LAK on r²SCAN geometries gives an O atom (bonded to 2 In and 1 Ga at 1.81 to 2.18 Å) in amorphous mixed oxide of indium, gallium and zinc in the atomic proportions 2:1:1 (no defects, quench #8) (remark: such values missed their lab check; a learned potential made the glass) a C_Q (e²qQ/h) of ¹⁷O of 4.11 MHz. HISS predicts that a Ti-for-Mg substitution (TiMg) in MgO (overall spin moment 0 μB when the defect charge is +2, 1 μB when it is +1) (remark: the carrier changes its orbital on the way; such barriers missed their lab check, and real ones can be far lower) has a Marcus-theory energy barrier to electron capture, initial charge +2 of 1.74 eV, a hole capture barrier Eb (classical, CCD, initial charge state q = +1) of 0.72 eV and a non-radiative hole-capture barrier by Marcus theory, starting from charge state +1 of 0.64 eV. r2SCAN meta-GGA gives the Mn-Mg pair (MnGa–MgGa) in GaN (charge -1, Cs symmetry, atom: the defect's Mg, with 4 N as neighbours) an on-site force constant along the stiffest axis (all other atoms fixed) of 14.4 eV/Å², a middle eigenvalue of the on-site force-constant matrix with all other atoms held fixed of 13.1 eV/Å² and a smallest eigenvalue of the on-site force-constant matrix with all other atoms held fixed of 12.0 eV/Å². LAK on r²SCAN geometries gives Zn2SnO4 (P4122) with 6.25% Sb substitution for Zn (1.5×10²¹ cm⁻³) (neutral dopants periodically arranged on sites of symmetry 2 with 4-fold oxygen coordination, undoped lattice constants from r2SCAN, SOC omitted) (remark: not checked against measurements) a doping-induced shift of the lowest level of the split conduction band edge of -1.588 eV, a spectral weight carried by the lowest level arising from the conduction-band-edge splitting of 36 %, a shift with doping of the next-to-lowest level of the split conduction band minimum (CBM) of 0.562 eV and a Bloch spectral weight of the next-to-lowest level of the split CB edge of 61 %. transition-state theory on HSE06-D3(BJ)//r²SCAN+rVV10 predicts that the reaction SbH* → Sb* + H* (decomposition of an adsorbed fragment; the group's H moves to a surface Ge atom that is bonded to its site) bridging neighbouring atoms of two dimers in one row (Ge and Ge) on otherwise clean Si(001)-(2×1) surface whose top layer is Ge (A_cell = 2.36 nm²) (remark: r2SCAN+rVV10 missed its lab check on barriers; a state with two lone dangling bonds may have a lower, spin-polarized form) has a decadic logarithm of the unimolecular rate constant in s⁻¹ for barrier crossing at 400 °C of 7.3, a decadic logarithm of the unimolecular rate constant in s⁻¹ for barrier crossing at 600 °C of 8.5, a decadic logarithm of the unimolecular rate constant in s⁻¹ for barrier crossing at 800 °C of 9.3 and a decadic logarithm of the unimolecular rate constant in s⁻¹ for barrier crossing at 1000 °C of 9.9. r²SCAN ΔSCF on HSE06 geometries predicts that a Si atom (bonded to 1 C at 1.86 Å and 3 Si at 2.33 to 2.40 Å; bonded to the added C; 0.7 Å into the Si from the interface) at a Si dangling bond (backed by three Si, a model of the Pb1 centre) with added CH3 (charge 0; 0.5 Å into the amorphous SiO2 from the interface) in a stack of SiO2/Si(001) interface (remark: atoms' shifts narrowly missed their lab check; one small model of the interface; the frozen core made Si's shifts 12% too large in test molecules) has a Si 2p BE shift (zero at the mean line inside defect-free Si) of 0.08 eV. HSE06 hybrid DFT predicts that the vacancy-Ca pair (VO–CaZr) in monoclinic ZrO2 (charge -1, spin 1/2, on the O site with 3 Zr at a mean 2.09 Å, about C1 symmetry, nucleus: O with 3 Zr at 2.09 to 2.26 Å and 1 Ca at 2.34 Å, 4.54 Å from the atom with the most spin) has a smallest-magnitude principal value of the ¹⁷O hyperfine tensor of -1.30 MHz, a ¹⁷O principal hyperfine coupling constant (middle by magnitude) of -1.62 MHz, a largest-magnitude principal value of the ¹⁷O hyperfine tensor of -10.4 MHz and a core correction A1c to the ¹⁷O Fermi-contact hyperfine coupling of 1.80 MHz. r²SCAN+rVV10 gives the band of the bend of CH bonded to two C and Co (the 5th highest in wavenumber of 6 such; 2 modes per cell) at the reacting site after the step CoCp(CO)2 → Co(C5H5)(CO)* + CO* on clean Ir(111) (1.0 nm² per periodic cell) (remark: such values missed their lab check in r2SCAN+rVV10; the product may have lower forms) an intensity-weighted average harmonic wavenumber of 950 cm^-1 and a harmonic freq. (deuterated, H → D) of 760 cm^-1.